crystal	system	functional	remark	initial-state O 1s binding-energy shift (relative to its element's mean in the defect-free film) [eV]	initial-state O 1s binding-energy shift (relative to the same atom without the defect) [eV]
amorphous InGaZnO4	O atom (bonded to 1 In, 1 Ga and 1 Zn; 3.02 Å from the defect) at interstitial H (charge -1; as H on metal; nearest metals Zn at 1.7 Å, In at 2.1 Å, Zn at 2.9 Å, Ga at 3.0 Å and In at 3.2 Å)	r2SCAN meta-GGA	not checked against measurements; a learned potential made the glass; usually not the lowest form at this charge; includes a lasting rearrangement of the glass; without the cell's charged background, about 0.2 eV higher per unit of positive charge; with the core hole its sign may differ	-0.54	-0.12